Mo on Al's site in InAl7N8 (space group Cm) (an ordered alloy, on the 4b site with 4 N neighbours at a mean 1.90 Å) was studied in DD-RSH-CAM, where its maximum stable charge state, q_max equals 3 e and its q_min (lowest stable charge state) equals -1 e.

the [TeO₂F₂(OH)₂]²⁻ anion in water (octahedral, S = 0) was studied in B3LYP-D4/C-PCM with 12 explicit outer waters, where its mean distance from tellurium to the coordinated fluorine atoms equals 2.016 Å, its average tellurium–oxo bond length equals 1.878 Å, its average tellurium–hydroxide bond distance equals 1.985 Å, its no. of H-bonds donated to outer H₂O equals 2 and its hydrogen-bond number N_HB (donor: outer waters, acceptor: solute) equals 9.

The C_i-N_i defect pair in CuAl₂ intermetallic (space group I4/mcm) (theta-phase structure, 96 sites per supercell, 3.47 Å from each other, bridged by 1 host atom, aluminum coordination 5-fold at C and 4-fold at N) was studied in r2SCAN, where its excess relaxation volume of the pair over the two separated defects combined equals -0.6 Å³, its maximum displacement d_max of the host atoms equals 0.48 Å, its shortest carbon-aluminum distance equals 1.93 Å and its shortest nitrogen-aluminum distance equals 1.89 Å.

Within optB88-vdW//rev-vdW-DF2, CH₄(ads) on NiAl(110) with Al/Ni termination (remark: the same calculation in rev-vdW-DF2 missed its lab check on binding energies) is found to have a harmonic-oscillator adsorption free energy at 10 Pa, 200 °C of 0.66 eV, a harmonic-oscillator adsorption free energy at 10 Pa, 300 °C of 0.81 eV and a harmonic-oscillator adsorption free energy at 10 Pa, 400 °C of 0.96 eV.